Computed values

DFT (r2SCAN) run on Ti2Bi(100) surface (I4/mmm), 6.1 Å slab finished: mean distance to the closest neighbouring atom = 2.818 Å, z_max − z_min of the slab's atomic positions = 4.261 Å, minimum distance between any two atoms = 2.626 Å
PET-MAD-S 1.6 (machine-learned potential) run on K2PbMoWO8 (R3m) finished: atomic volume = 16.7 Å3/atom
hybrid DFT (HSE06) run on CoPt3 (R-3m), (11-20) surface, 8.2 Å film finished: density of states N(E) averaged over approximately EF ± 0.2 eV = 0.346 states/eV per atom, spin polarization ratio near the Fermi energy = -29.08 %, largest atomic spin magnetic moment = 2.477 Bohr magnetons
DFT (LDA) run on Mn27Co2 (Cm), dopants far apart (remark: doubtful) finished: density of states N(E) averaged over approximately EF ± 0.4 eV = 1.593 states/eV per atom, spin polarization ratio near the Fermi energy = 2.94 %, net μ_spin per cell = 18.16 Bohr magnetons, largest atomic spin magnetic moment = 2.943 Bohr magnetons
DFT (r2SCAN) run on corundum-type V2O3 finished: E_form = -2.68 eV per atom; vs observed: formation enthalpy = -296 kcal/mol (298 K)
hybrid DFT (HSE06) run on MnRh5In4(101) surface (P4/mmm), 9.3 Å slab (remark: doubtful: it includes the strain energy of another functional's geometry) finished: surface energy σ = 2.02 J/m²
OFR2 run on TiRhP (P31m), selenium at the phosphorus position (next to 6 Rh and 3 Ti), 1 out of 9 finished: energy of substitution = 1.35 eV
TASK run on VCoSi (Pnma) finished: density of states N(E) averaged over approximately EF ± 0.4 eV = 0.570 states/eV per atom
DFT (r2SCAN) run on La3Pd2CuAl3 (P31m) finished: density of states N(E) averaged over approximately EF ± 0.4 eV = 0.499 states/eV per atom
BEEF-vdW run on In4P3As (Pm) finished: calculated widest gap in the density of states around EF = 0.384 eV, calculated HOMO-LUMO gap = 0.384 eV
hybrid DFT (HSE06) run on Sr2Zn3O5(010) surface (Immm), 8.4 Å slab finished: mean distance to the closest neighbouring atom = 2.054 Å, z_max − z_min of the slab's atomic positions = 6.708 Å, minimum distance between any two atoms = 1.811 Å
DFT (r2SCAN) run on Li3ScB2O6 (P2_1/c), arsenic at the oxygen position (site 3 of 3), 1 out of 24 finished: net μ_spin per cell = 1 Bohr magnetons, largest atomic spin magnetic moment = 0.248 Bohr magnetons
DFT (r2SCAN) run on CoHfF6 (Fm-3m) finished: cell length a = 8.028 Å
DFT-PBEsol run on Cu2HfSe2Te(110) surface (C2/m), 7.7 Å slab finished: electron affinity (EA) = 4.23 eV
DFT (r2SCAN) run on Ca6Pt5Au(001) surface (Immm), 14.7 Å slab finished: density of states N(E) averaged over approximately EF ± 0.2 eV = 0.189 states/eV per atom
hybrid DFT (HSE06) run on WMoSiGe3 (Cm), (010) surface, 6.5 Å film (remark: doubtful: it includes the strain energy of another functional's geometry) finished: surface energy σ = 2.49 J/m²